Calculations on Cu10Ag4PtNi in Pm (-1.5% strain applied along the [001] axis) with DFT-r2SCAN yield a density of states within about 0.4 eV of the Fermi level of 0.371 states/eV per atom, an energy relative to the unstrained cell of 1.662 meV/atom and a uniaxial stress, positive in tension of -2.664 GPa. With DFT-r2SCAN, we obtain for TiW3Zr2C6 in P4mm (under biaxial strain of +2% in the (100) plane) a density of states within about 0.4 eV of the Fermi level of 0.365 states/eV per atom, an energy relative to the unstrained cell of 14.80 meV/atom and a mean in-plane stress, positive in tension of 10.89 GPa. With DFT-r2SCAN, we obtain for Al6Se3S2 in R-3m (using the In6Se3S2 cell parameters) a density of states within about 0.4 eV of the Fermi level of 0.187 states/eV per atom. With r2SCAN+SOC, we obtain for MgRu3Ta8 in P4/mmm a density of states within about 0.4 eV of the Fermi level of 0.777 states/eV per atom. Calculations on Ir3Cd7 in Im-3m (-1.5% biaxial strain in the (111) plane) with DFT (LDA) yield a density of states within about 0.4 eV of the Fermi level of 0.493 states/eV per atom. With DFT-PBEsol, we obtain for GaPtV in Cmcm (-1.5% strain applied along the [010] axis) a density of states within about 0.4 eV of the Fermi level of 0.886 states/eV per atom, a largest spin moment on one atom of 1.253 μB, an energy relative to the unstrained cell of 2.347 meV/atom and a uniaxial stress, positive in tension of -3.410 GPa. Calculations on Sn2Rh in Cmce (+1% strain applied along the [100] axis) with DFT-PBEsol (remark: doubtful: the average over energy may be far from the value at the Fermi level itself, and can even change the other way) yield a density of states within about 0.4 eV of the Fermi level of 0.377 states/eV per atom. With DFT-HSE06, we obtain for Cu6NbTi5 in Immm (using the Ti5NbIr6 cell parameters) a density of states within about 0.4 eV of the Fermi level of 0.790 states/eV per atom. Calculations on Co2SnSeS2 in C2/m with DFT-PBEsol yield a density of states within about 0.4 eV of the Fermi level of 0.588 states/eV per atom, a shear modulus (Hill average) of 44.09 GPa, a Young's modulus (Hill average) of 112.9 GPa, a Poisson's ratio (Hill average) of 0.280, a longitudinal speed of sound in a polycrystal of 4.728 km/s and a transverse speed of sound in a polycrystal of 2.612 km/s. Calculations on SnMo2ZrSe8 in P2/m (under 4 GPa pressure) with GFN1-xTB (tight binding) yield a density of states within about 0.4 eV of the Fermi level of 0.513 states/eV per atom. With SOGGA, we obtain for Nb6HfC2N5 in Imm2 a density of states within about 0.4 eV of the Fermi level of 0.416 states/eV per atom. Calculations on ordered V3Sn0.5Si0.25Ge0.25 in Fm-3 (using the V12Mo2SiGe cell parameters) with DFT-PBEsol yield a density of states within about 0.4 eV of the Fermi level of 1.210 states/eV per atom. Calculations on titanium nitride (TiN) in I4/mmm with rMS-RPBEl yield a density of states within about 0.4 eV of the Fermi level of 0.405 states/eV per atom. With DFT-PBEsol, we obtain for Hf3NbRh12 in Im-3m (at 8 GPa) a density of states within about 0.4 eV of the Fermi level of 0.785 states/eV per atom. With HSEsol, we obtain for Ni9Co2Fe in P4/mmm (under 2 GPa pressure) a density of states within about 0.4 eV of the Fermi level of 0.289 states/eV per atom, a spin polarisation near the Fermi level of -24.28 % and a largest spin moment on one atom of 3.443 μB. With DFT-PBEsol, we obtain for ZrSc2Sr3O9 in P-3m1 a density of states within about 0.4 eV of the Fermi level of 0.728 states/eV per atom. With DFT-PBEsol, we obtain for In5Ga2As2Sb5 in R3m a density of states within about 0.4 eV of the Fermi level of 0.070 states/eV per atom. Calculations on C4N5Se3 in P-1 with DFT (LDA) (remark: doubtful: the average over energy may be far from the value at the Fermi level itself, and can even change the other way) yield a density of states within about 0.4 eV of the Fermi level of 0.189 states/eV per atom. Calculations on MoW2NbS8 in P3m1 (-2.4% strain applied along the [1-100] axis) with GFN1-xTB (tight binding) (remark: doubtful: it relaxed to a cell whose proportions differ from the given one's by over 8%) yield a density of states within about 0.4 eV of the Fermi level of 0.267 states/eV per atom, an energy relative to the unstrained cell of 4.897 meV/atom and a uniaxial stress, positive in tension of -4.017 GPa. With DFT-PBEsol, we obtain for AlCu4 in P2_13 (remark: doubtful) a density of states within about 0.4 eV of the Fermi level of 0.306 states/eV per atom. Calculations on ZnIrFe2 in Cmmm (magnetic configuration: parallel) with LDA (VWN) yield a density of states within about 0.4 eV of the Fermi level of 0.991 states/eV per atom, a spin polarisation near the Fermi level of -25.14 % and a largest spin moment on one atom of 2.264 μB. Calculations on ScGe3BiTe6 in R3m (at 4 GPa) with rev-vdW-DF2 (remark: doubtful: the average over energy may be far from the value at the Fermi level itself, and can even change the other way) yield a density of states within about 0.4 eV of the Fermi level of 0.298 states/eV per atom. Calculations on Ni7Pd2Fe2Mn in Pmm2 with DFT-PBEsol yield a density of states within about 0.4 eV of the Fermi level of 0.860 states/eV per atom, a spin polarisation near the Fermi level of -39.24 % and a largest spin moment on one atom of 3.338 μB. Calculations on ordered TiW0.5Mo0.5Se4 in Cm with r2SCAN+rVV10 yield a density of states within about 0.4 eV of the Fermi level of 0.521 states/eV per atom.